First-principles data

Formula; Space group; Case; Method; Remark; Result
C on Si's site with added F near the interface of nitrided SiO2 on the polar faces of 4H-SiC; -; interface 1 of nitrided SiO₂ on Si-face 4H-SiC (0001), 0.7 Å into the 4H-SiC; HSE06; "one site in one model; this method missed its lab check"; +1/-1 CTL referenced to the 4H-SiC VBM 1.59 eV
H₃PO₄-induced rupture of the Zn–O bond of Zn(OH)(H₂O)₂–OGa(OH)₂(H₂O) in aqueous medium (cluster representing an oxide of In, Ga, Zn or Sn, like IGZO or ITO); -; 3 additional explicit H₂O, etchant at 1 mol L⁻¹, path starting with binding of the new group at the metal center; PBE0-D3(BJ)/SMD//B3LYP-D4; "this method missed its lab check; the metal has fewer neighbors than in many solids, so may react far more easily than its film; the metal may hold too few waters; ωB97M-V's barriers on metals are below measured ones; forms with a further bridge, which can be much lower, were left out"; "Gibbs free energy barrier at 25 °C (largest rise from the reactants or any preceding minimum) 16.5 kJ/mol; base-10 logarithm of the per-bond Eyring rate in s⁻¹ at 25 °C and an etchant concentration of 1 mol L⁻¹ 9.9"
gas-phase protolysis Ru(acac)2(CO)2 + CH3CH(CH3)OH → Ru(CH3CH(CH3)O)(acac)(CO)2 + Hacac; -; Hacac: acetylacetone (enol), acac: acetylacetonate; ωB97M-V//ωB97X-D3(BJ); this method missed its lab check on transition metals' reaction enthalpies; "ΔrH(298 K) 146.0 kJ/mol; ΔG_rxn (100 °C, 1 bar) 139.2 kJ/mol; ΔG_rxn (200 °C, 1 bar) 137.4 kJ/mol; ΔG_rxn (300 °C, 1 bar) 135.7 kJ/mol; ΔG_rxn (400 °C, 1 bar) 134.1 kJ/mol"
AlH₂(acac)* → AlH(acac)* + H* on the Co(0001) surface; -; acac: acetylacetonate; RPBE//rev-vdW-DF2; this method puts whole depositions too far uphill; ΔEr (each adsorbed species calculated separately) -1.82 eV
alpha-alumina; No. 167; Re at the Al position (Re_Al), M_tot = 1 μ_B at q = -3, M_tot = 0 μ_B at q = -4; DD-r2SCAN; "one charge is never the lowest (negative U); an unsure charge correction; such values missed their lab check"; "Eem^vert (e⁻ capture, initial q = -3) 0.62 eV; vertical excitation energy from the defect level to the CBM, initial charge state -4 3.34 eV; Eem for hole capture at q = -4 (vertical, if radiative) 6.81 eV; Franck-Condon photoionization energy for hole release from charge -3 9.53 eV"
near-interfacial H_i defect in an a-Al₂O₃/a-SiO₂ stack; -; site in a-Al₂O₃ at 3.0 Å from interface no. 1, bound to 1 O in the +1 state and to 2 Al in the -1 state, Fermi energy at the a-Al₂O₃ valence band edge, vs. H₂ molecules; HSE06; "one site in one model; not checked against measurements"; defect formation energy E_f for q = -1 4.43 eV
Si(100)-(2×1), with one OH and one H on each dimer, and every OH on the same side of the row; -; "C atom (in a molecule with no bond to the surface; bonded to H, C and N; C-C 1.37 Å, C-N 1.37 Å) of intact adsorbed imidazole, coverage 0.85 per nm²"; r2SCAN ΔSCF on r2SCAN+rVV10 geometries; "not checked against measurements; the surface is metastable, as it has a lower form"; "core-level C 1s binding-energy shift (relative to C bonded to H, C and N in gaseous imidazole, 1.37 and 1.37 Å from its heavy neighbours) -0.27 eV; initial-state part of the C 1s shift (relative to C bonded to H, C and N in gaseous imidazole, 1.37 and 1.37 Å from its heavy neighbours) 1.02 eV; final-state (screening) part of the C 1s shift (relative to C bonded to H, C and N in gaseous imidazole, 1.37 and 1.37 Å from its heavy neighbours) -1.29 eV"
amorphous InGaZnO_x (In/Ga/Zn molar ratio 3/2/1); -; O atom (bonded to 3 In at 2.06 to 2.23 Å), non-defective cell, melt-quench realization 8; r²SCAN; "such values missed their lab check; a learned potential made the glass"; "C_Q(¹⁷O) 5.85 MHz; asymmetry parameter of the nuclear quadrupole interaction 0.18"
4H-silicon carbide; -; S–B complex (S_C–B_C), 4H polytype, charge 0, spin 1/2, on the hexagonal site of C and the quasi-cubic site of C, about C1 symmetry, nucleus: S with 4 Si at 2.16 to 2.28 Å, part of the defect, 2.28 Å from the atom with the most spin; HSE06; probably depends on the cell's size; "³³S nuclear quadrupole coupling constant 4.42 MHz; nuclear quadrupole coupling asymmetry η 0.45; integrated spin magnetization in the atom's Voronoi volume 0.025 electrons; integrated s spin density inside the atomic PAW sphere 0.009 electrons; atomic p spin population ρp (PAW sphere) 0.007 electrons; integrated d spin density inside the atomic PAW sphere 0.002 electrons"
amorphous indium zinc oxide with an atomic In:Zn ratio of 2:1; -; "In atom (bonded to 6 O; 3.87 Å from the defect) at an O vacancy with one H 3.8 Å away (charge -1; as H on metal; the missing O was bonded to 3 In and 1 Zn; the metals nearest to the vacant site are Zn at 1.8 Å, In at 1.8 Å, In at 2.2 Å, Zn at 2.9 Å and In at 3.2 Å)"; HSE06 on r2SCAN geometries; "such values missed their lab check, which had only other elements; a learned potential made the glass; it may ionize in a larger cell; metals trap two of the electrons, and in HSE06 such forms are almost never as stable as charge +1"; indium-115 quadrupolar coupling C_Q 241 MHz
gaseous MoO2(Me-amd)2; -; name: bis(N,N'-dimethylacetamidinato)dioxomolybdenum; binary-encounter-Bethe (BEB) theory on G0W0 levels//ωB97X-D3(BJ); not checked against measurements; "total ionization cross section at an incident electron energy of 10 eV 0.727 Å²; total ionization cross section at an incident electron energy of 12 eV 2.28 Å²; total ionization cross section at an incident electron energy of 15 eV 5.98 Å²; total ionization cross section at an incident electron energy of 20 eV 14.5 Å²; total ionization cross section at an incident electron energy of 30 eV 26.8 Å²; total ionization cross section at an incident electron energy of 50 eV 37.4 Å²"
cubic indium phosphide; No. 216; vacancy–S complex (V_In–S_P), charge 0, spin 1, about Cs symmetry, nucleus: P with 3 In at 2.55 to 2.56 Å, with the most spin, mean of 2 alike; HSE06; "the ground state is unsure; the isotropic part lacks core polarization"; "isotropic ³¹P hyperfine coupling constant 129 MHz; axial hyperfine parameter b of phosphorus-31 (with A∥ = a + 2b) 120 MHz"